Simulation summary

SnTe3 in P4/nmm / r2SCAN+rVV10 (remark: metallic, and in good metals electrons carry most of the heat) / bulk over shear modulus: 4.13 / longitudinal sound speed: 3.15 km/s / transverse sound speed: 1.35 km/s / mean sound speed: 1.52 km/s / Debye temperature: 143 K / minimum lattice thermal conductivity: 0.32 W/(m K)
La6FeAs2 in P-62m / r2SCAN+rVV10 (remark: metallic, and in good metals electrons carry most of the heat) / bulk over shear modulus: 2.01 / longitudinal sound speed: 3.43 km/s / transverse sound speed: 1.88 km/s / mean sound speed: 2.09 km/s / Debye temperature: 206 K / minimum lattice thermal conductivity: 0.44 W/(m K)
Ba7IrAu3 in Cm / r²SCAN (remark: metallic, and in good metals electrons carry most of the heat) / bulk over shear modulus: 2.74 / longitudinal sound speed: 2.17 km/s / transverse sound speed: 1.07 km/s / mean sound speed: 1.20 km/s / Debye temperature: 105 K / minimum lattice thermal conductivity: 0.20 W/(m K)
Sr4PtAsO in I4mm, tetragonal / r2SCAN+rVV10 (remark: metallic, and in good metals electrons carry most of the heat) / bulk over shear modulus: 1.90 / longitudinal sound speed: 3.98 km/s / transverse sound speed: 2.22 km/s / mean sound speed: 2.47 km/s / Debye temperature: 246 K / minimum lattice thermal conductivity: 0.53 W/(m K)
SrZn2(AsO4)2 in P21/c, monoclinic / r²SCAN / bulk over shear modulus: 3.03 / longitudinal sound speed: 4.62 km/s / transverse sound speed: 2.21 km/s / mean sound speed: 2.49 km/s / Debye temperature: 301 K / minimum lattice thermal conductivity: 0.83 W/(m K)
BaCa2Al9 in R-3m, rhombohedral / r²SCAN (remark: metallic, and in good metals electrons carry most of the heat) / bulk over shear modulus: 1.73 / longitudinal sound speed: 5.95 km/s / transverse sound speed: 3.40 km/s / mean sound speed: 3.77 km/s / Debye temperature: 405 K / minimum lattice thermal conductivity: 0.92 W/(m K)
CoAuS2 in R-3m / r²SCAN / bulk over shear modulus: 2.40 / longitudinal sound speed: 4.80 km/s / transverse sound speed: 2.48 km/s / mean sound speed: 2.78 km/s / Debye temperature: 323 K / minimum lattice thermal conductivity: 0.83 W/(m K)
La2PdGe3 in Imm2 / r²SCAN (remark: metallic, and in good metals electrons carry most of the heat) / bulk over shear modulus: 2.18 / longitudinal sound speed: 4.36 km/s / transverse sound speed: 2.32 km/s / mean sound speed: 2.60 km/s / Debye temperature: 271 K / minimum lattice thermal conductivity: 0.62 W/(m K)
Na2TiSi4O11 in I4/m, tetragonal / r²SCAN / bulk over shear modulus: 1.29 / longitudinal sound speed: 6.85 km/s / transverse sound speed: 4.23 km/s / mean sound speed: 4.67 km/s / Debye temperature: 598 K / minimum lattice thermal conductivity: 1.6 W/(m K)
CaIr6Si4 in P-6m2, hexagonal / r²SCAN (remark: metallic, and in good metals electrons carry most of the heat) / bulk over shear modulus: 2.22 / longitudinal sound speed: 5.43 km/s / transverse sound speed: 2.88 km/s / mean sound speed: 3.22 km/s / Debye temperature: 391 K / minimum lattice thermal conductivity: 1.0 W/(m K)
SnGeTeSe in R3m, rhombohedral / r2SCAN+rVV10 / bulk over shear modulus: 2.00 / longitudinal sound speed: 2.66 km/s / transverse sound speed: 1.46 km/s / mean sound speed: 1.62 km/s / Debye temperature: 155 K / minimum lattice thermal conductivity: 0.32 W/(m K)
Ti4SnO10 in P-1 / r²SCAN / bulk over shear modulus: 1.90 / longitudinal sound speed: 8.31 km/s / transverse sound speed: 4.62 km/s / mean sound speed: 5.15 km/s / Debye temperature: 694 K / minimum lattice thermal conductivity: 2.0 W/(m K)
HfTi2Ni2Pd2As4 in Pm, monoclinic / r²SCAN (remark: metallic, and in good metals electrons carry most of the heat) / bulk over shear modulus: 2.23 / longitudinal sound speed: 5.19 km/s / transverse sound speed: 2.75 km/s / mean sound speed: 3.07 km/s / Debye temperature: 363 K / minimum lattice thermal conductivity: 0.94 W/(m K)
ScHfPd2Al4 in Amm2, orthorhombic / r²SCAN (remark: metallic, and in good metals electrons carry most of the heat) / bulk over shear modulus: 1.80 / longitudinal sound speed: 5.79 km/s / transverse sound speed: 3.27 km/s / mean sound speed: 3.64 km/s / Debye temperature: 422 K / minimum lattice thermal conductivity: 1.0 W/(m K)
BiScSe3 in R3m / r2SCAN+rVV10 / bulk over shear modulus: 1.68 / longitudinal sound speed: 3.25 km/s / transverse sound speed: 1.87 km/s / mean sound speed: 2.08 km/s / Debye temperature: 208 K / minimum lattice thermal conductivity: 0.44 W/(m K)
C4H7ONICl in P-1, triclinic / r2SCAN+rVV10 / bulk over shear modulus: 2.14 / longitudinal sound speed: 2.91 km/s / transverse sound speed: 1.56 km/s / mean sound speed: 1.74 km/s / Debye temperature: 229 K / minimum lattice thermal conductivity: 0.65 W/(m K)
C9H10N4O in P-1, triclinic / r2SCAN+rVV10 / bulk over shear modulus: 3.06 / longitudinal sound speed: 3.94 km/s / transverse sound speed: 1.88 km/s / mean sound speed: 2.11 km/s / Debye temperature: 299 K / minimum lattice thermal conductivity: 0.97 W/(m K)
Ca2NiGa3 in P63/mmc / r²SCAN (remark: metallic, and in good metals electrons carry most of the heat) / bulk over shear modulus: 1.47 / longitudinal sound speed: 4.98 km/s / transverse sound speed: 2.97 km/s / mean sound speed: 3.29 km/s / Debye temperature: 370 K / minimum lattice thermal conductivity: 0.87 W/(m K)
Ni9SnSb2 in P4/mmm, tetragonal / r²SCAN (remark: metallic, and in good metals electrons carry most of the heat) / bulk over shear modulus: 2.38 / longitudinal sound speed: 5.46 km/s / transverse sound speed: 2.83 km/s / mean sound speed: 3.17 km/s / Debye temperature: 406 K / minimum lattice thermal conductivity: 1.1 W/(m K)
Ba2BiFeSe5 in Pnma, orthorhombic / r2SCAN+rVV10 / bulk over shear modulus: 1.85 / longitudinal sound speed: 3.12 km/s / transverse sound speed: 1.75 km/s / mean sound speed: 1.95 km/s / Debye temperature: 187 K / minimum lattice thermal conductivity: 0.39 W/(m K)
Mg2AsN3 in Cmc21, orthorhombic / r²SCAN / bulk over shear modulus: 1.83 / longitudinal sound speed: 7.99 km/s / transverse sound speed: 4.50 km/s / mean sound speed: 5.00 km/s / Debye temperature: 651 K / minimum lattice thermal conductivity: 1.8 W/(m K)
Sc7Ag2Te2 in Imm2 / r²SCAN (remark: metallic, and in good metals electrons carry most of the heat) / bulk over shear modulus: 2.17 / longitudinal sound speed: 4.80 km/s / transverse sound speed: 2.56 km/s / mean sound speed: 2.86 km/s / Debye temperature: 298 K / minimum lattice thermal conductivity: 0.68 W/(m K)
Ba3AlO4F in Pnma, orthorhombic / r²SCAN / bulk over shear modulus: 2.15 / longitudinal sound speed: 4.82 km/s / transverse sound speed: 2.58 km/s / mean sound speed: 2.89 km/s / Debye temperature: 333 K / minimum lattice thermal conductivity: 0.84 W/(m K)
SrZnIn3 in I4mm, tetragonal / r²SCAN (remark: metallic, and in good metals electrons carry most of the heat) / bulk over shear modulus: 1.64 / longitudinal sound speed: 3.65 km/s / transverse sound speed: 2.12 km/s / mean sound speed: 2.35 km/s / Debye temperature: 236 K / minimum lattice thermal conductivity: 0.50 W/(m K)